DFT results

r2SCAN run on TiTaNbPd (#216) finished: atomic volume = 16.5 Å³ per atom
r2SCAN run on Na3MoH8 (I-42m) finished: formation energy relative to the convex hull = 0.0 meV per atom, atomisation energy per atom = 2.52 eV per atom, ρ_calc = 2.31 g/cm3
r²SCAN+rVV10 run on RbInI₃ (#2) finished: atomic volume = 45.7 Å³ per atom
r²SCAN+U run on Pa3PuO8 (Pm-3m) finished: Fermi-level DOS projected onto Pa 6d orbitals (per eV per Pa atom) = 0.050, Fermi-level DOS projected onto Pa 5f orbitals (per eV per Pa atom) = 1.30, Fermi-level DOS projected onto Pu 6d orbitals (per eV per Pu atom) = 0.061, Fermi-level DOS projected onto Pu 5f orbitals (per eV per Pu atom) = 0.25, Fermi-level DOS projected onto O 2p orbitals (per eV per O atom) = 0.020
r2SCAN run on Mn₂Pd₄GaSb (#166) finished: 11 component of the elastic stiffness tensor in Voigt notation = 209 GPa, 12 component of the elastic stiffness tensor in Voigt notation = 117 GPa, 13 component of the elastic stiffness tensor in Voigt notation = 93.6 GPa, 33 component of the elastic stiffness tensor in Voigt notation = 206 GPa, 44 component of the elastic stiffness tensor in Voigt notation = 23.3 GPa, 14 component of the elastic stiffness tensor in Voigt notation = -29.7 GPa
GW (G₀W₀@r²SCAN) run on Y2GeMoO8 (I-4) finished: calculated smallest direct band-gap energy Eg,dir = 4.71 eV, Z_VBM = 0.76, Z(CBM) = 0.78, calculated E_gap with SO coupling = 4.61 eV, calculated minimum vertical band gap in the presence of SOC = 4.71 eV
r2SCAN run on Y₁₀FeCd₃ (#194) finished: atomic volume = 28.2 Å³ per atom
r2SCAN run on Li₃Np₂ZrS₆ (#12) finished: net spin moment = 0.00 μB/atom
r2SCAN run on Mg3CrHf2N6 (C2/m) finished: atomic volume = 10.6 Å³ per atom
r²SCAN+rVV10 run on CsAgPtBr₆ (#149) finished: electron DOS mass mde = 8.2 m0, effective DOS Nc (T = 300 K) = 5.9e+20 cm⁻³, energy separation to the next conduction band = 0.05 eV, mh* = 12 m0, DOS effective mass m*_DOS (holes) = 12 m0, VB effective density of states at 300 K = 9.9e+20 cm⁻³
r2SCAN run on Hf4IrPd (P4/mcc) finished: ħω_p (intraband, unscreened) = 2.19 eV, smallest principal Drude plasma energy ħω_p = 2.02 eV, energy of the lowest plasmon mode = 15.44 eV, plasmonic quality factor −ε1/ε2 at 633 nm = 0.25, solar-weighted absorptance of an optically thick sample = 39 %, T_vis of a 10 nm film = 26 %
HSE06 run on C13H15N5O2S (P-1) finished: calculated smallest direct band-gap energy Eg,dir = 3.88 eV, calculated E_gap with SO coupling = 3.88 eV
r²SCAN shifted to the HSE06 gap run on LuAg₅F₈ (#82) finished: calculated E_onset − Eg = 0.74 eV, optical absorption edge at 10 μm⁻¹ (direct transitions only) = 4.98 eV, direct absorption coefficient at 589 nm = 0.00 per μm, theoretical maximum power conversion efficiency of a 0.5 μm thick solar cell from direct absorption = 3.5 %
r2SCAN run on In₂(TeO₃)₃ (#62) finished: EFG tensor eigenvalue Vzz for In = 4.27 ×10²¹ V/m², In-site field-gradient asymmetry parameter = 0.92, magnitude of the In quadrupole coupling constant = 79.7 MHz, highest pure quadrupole resonance frequency of indium = 12.3 MHz
HSE06 run on C22H24N2O8 (P-1) finished: calculated smallest direct band-gap energy Eg,dir = 2.68 eV, calculated E_gap with SO coupling = 2.68 eV
r²SCAN+rVV10 run on Sr₂CdUS₅ (#36) finished: U local moment = 1.89 μB
r2SCAN run on FeCo₃B₄ (#6) finished: nearest-neighbour B–B distance = 1.82 Å, nearest-neighbour bond length d(Co–B) = 2.07 Å, nearest-neighbour bond length d(Fe–B) = 2.10 Å
r²SCAN+rVV10 run on BaSc₂Bi₂S (#123) finished: mean Bader charge on barium atoms = 1.37 e, mean Bader charge on scandium atoms = 1.54 e, mean Bader charge on bismuth atoms = -1.44 e, mean Bader charge on sulfur atoms = -1.57 e
r2SCAN run on Y₄RuCu₂In (#166) finished: imaginary part of the interband dielectric function at 0.5 eV = 65, imaginary part of the interband dielectric function at 0.75 eV = 54, imaginary part of the interband dielectric function at 1 eV = 37, imaginary part of the interband dielectric function at 1.25 eV = 17, imaginary part of the interband dielectric function at 1.5 eV = 12, imaginary part of the interband dielectric function at 2 eV = 14
r2SCAN run on CuNiS₂ (#122) finished: Cu 3d electron count per atom (filled states) = 9.6, occupied Cu 3d band center relative to the Fermi level = -2.58 eV, Ni 3d electron count per atom (filled states) = 8.5, occupied Ni 3d band center relative to the Fermi level = -2.74 eV, S 3p electron count per atom (filled states) = 4.8, occupied S 3p band center relative to the Fermi level = -4.01 eV
r2SCAN run on MgNiZn₃ (#1) finished: calculated E_gap = 0.00 eV
r2SCAN run on BaInAlF6 (P3m1) finished: conduction-band effective mass = 1.10 m0
r2SCAN run on CoS2 (Pnnm) finished: ħω_p (intraband, unscreened) = 3.28 eV, smallest principal Drude plasma energy ħω_p = 3.03 eV, energy of the lowest plasmon mode = 21.94 eV, solar-weighted absorptance of an optically thick sample = 61 %, T_vis of a 10 nm film = 38 %, energy width ΔE of the hyperbolic window = 0.00 eV
r2SCAN run on ZrNiRu₂B (#123) finished: magnitude of the Ni quadrupole coupling constant = 7.10 MHz, highest pure quadrupole resonance frequency of nickel = 3.55 MHz, EFG tensor eigenvalue Vzz for Ru = 8.86 ×10²¹ V/m², Ru-site field-gradient asymmetry parameter = 0.73, magnitude of the Ru quadrupole coupling constant = 98.6 MHz, highest pure quadrupole resonance frequency of ruthenium = 27.3 MHz